Simulation summary

ScRbF4 in Pmmn; r²SCAN+rVV10; ρ: 3.55 g/cc; energy above the convex hull of competing phases: 29 meV atom⁻¹; atomisation energy per atom: 5.35 eV atom⁻¹